compound, space group, functional, result, experimental value
MnGaAl3, Imma, r²SCAN, mass per unit volume 4.33 g cm⁻³; energy relative to competing phases 99 meV/atom; cohesive energy (E_coh) 3.45 eV/atom; total DOS at the Fermi energy 0.30 per eV per atom, -
Au2AsP2, C2/m, r²SCAN, mass per unit volume 8.79 g cm⁻³; energy relative to competing phases -29 meV/atom; cohesive energy (E_coh) 3.44 eV/atom; total DOS at the Fermi energy 0.01 per eV per atom, -
Heusler Pd2HfSn, -, r²SCAN, mass per unit volume 12.03 g cm⁻³; energy relative to competing phases 58 meV/atom; cohesive energy (E_coh) 5.17 eV/atom; total DOS at the Fermi energy 0.37 per eV per atom, -
Hf, Im-3m, r²SCAN, mass per unit volume 13.38 g cm⁻³; energy relative to competing phases 208 meV/atom; cohesive energy (E_coh) 6.15 eV/atom; total DOS at the Fermi energy 1.79 per eV per atom, "density = 12.61 g/cm³ (bcc, 2273 K); Hf (P63/mmc): cohesive energy = 148.5 kcal/mol, or 6.44 eV per atom (298 K)"
Sr4Cd3Si5, P63/mmc, r²SCAN, mass per unit volume 4.45 g cm⁻³; energy relative to competing phases 31 meV/atom; cohesive energy (E_coh) 3.22 eV/atom; total DOS at the Fermi energy 0.39 per eV per atom, -
Tb7Cu2Te2, Imm2, HSE, mass per unit volume 8.19 g cm⁻³; energy relative to competing phases 3 meV/atom, -
SrCa2V2O8, R-3, r2SCAN+U, mass per unit volume 3.89 g cm⁻³; energy relative to competing phases -22 meV/atom, -
In2Te2S, Imm2, r2SCAN+rVV10, mass per unit volume 5.25 g cm⁻³; energy relative to competing phases 45 meV/atom; cohesive energy (E_coh) 3.17 eV/atom, -
Ag2HgSnSe2S2, C2, r²SCAN, mass per unit volume 5.96 g cm⁻³; energy relative to competing phases 3 meV/atom; cohesive energy (E_coh) 2.85 eV/atom, -
Sr3Ir, Pnma, rev-vdW-DF2, mass per unit volume 5.52 g cm⁻³; energy relative to competing phases 4 meV/atom; total DOS at the Fermi energy 0.57 per eV per atom, -
1T-PdTe2, -, vdW-DF3-opt2, mass per unit volume 8.14 g cm⁻³; energy relative to competing phases -48 meV/atom; total DOS at the Fermi energy 0.50 per eV per atom, "density = 8.29 g/cm³ (CdI2 type, polycrystal)"
CeNi, Cmcm, r²SCAN, mass per unit volume 8.05 g cm⁻³; energy relative to competing phases 123 meV/atom; cohesive energy (E_coh) 4.58 eV/atom; total DOS at the Fermi energy 1.93 per eV per atom, -
Bi3GeS6, Cmc21, r2SCAN+rVV10, mass per unit volume 5.91 g cm⁻³; energy relative to competing phases 98 meV/atom; cohesive energy (E_coh) 3.33 eV/atom; total DOS at the Fermi energy 0.41 per eV per atom, -
Pa3Si, Pm-3m, r²SCAN, mass per unit volume 13.67 g cm⁻³; energy relative to competing phases 7 meV/atom; cohesive energy (E_coh) 6.27 eV/atom; total DOS at the Fermi energy 1.86 per eV per atom, -
LaAg2Al3, P6/mmm, r²SCAN, mass per unit volume 6.06 g cm⁻³; energy relative to competing phases -13 meV/atom; total DOS at the Fermi energy 0.29 per eV per atom, -
CdAsP, I212121, r²SCAN, mass per unit volume 5.06 g cm⁻³; energy relative to competing phases 30 meV/atom; cohesive energy (E_coh) 2.59 eV/atom, -
La3Rh4P4, Immm, r²SCAN, mass per unit volume 7.72 g cm⁻³; energy relative to competing phases 16 meV/atom; cohesive energy (E_coh) 5.62 eV/atom; total DOS at the Fermi energy 0.38 per eV per atom, -
Fe5Ir7, Cmmm, r²SCAN, mass per unit volume 16.79 g cm⁻³; energy relative to competing phases 111 meV/atom; cohesive energy (E_coh) 6.14 eV/atom; total DOS at the Fermi energy 0.71 per eV per atom, -
tetragonal BaO2, I4/mmm, r²SCAN, mass per unit volume 5.65 g cm⁻³; energy relative to competing phases -188 meV/atom; cohesive energy (E_coh) 4.66 eV/atom, density = 5.43 g/cm³ (tetragonal)
Y3Ag, Pnma, r²SCAN, mass per unit volume 5.34 g cm⁻³; energy relative to competing phases 33 meV/atom; cohesive energy (E_coh) 3.94 eV/atom; total DOS at the Fermi energy 0.64 per eV per atom, -
CaHg2Se2S, Cmc21, r2SCAN+rVV10, mass per unit volume 7.02 g cm⁻³; energy relative to competing phases 149 meV/atom; cohesive energy (E_coh) 2.88 eV/atom, -
LiBeP, P4/nmm, r²SCAN, mass per unit volume 1.99 g cm⁻³; energy relative to competing phases -127 meV/atom; cohesive energy (E_coh) 3.59 eV/atom, density = 1.98 g/cm³ (anti-PbFCl type)
SrSnTeO6, P312, r²SCAN, mass per unit volume 5.43 g cm⁻³; energy relative to competing phases -28 meV/atom; cohesive energy (E_coh) 4.67 eV/atom, -
Sr3(AsO4)2, R-3m, r²SCAN, mass per unit volume 4.96 g cm⁻³; energy relative to competing phases -162 meV/atom; cohesive energy (E_coh) 5.12 eV/atom, -